Calculations on orthorhombic CoSnO4 (#60) with r²SCAN+U+rVV10 yield a magnetic moment of 0.00 Bohr magnetons per atom.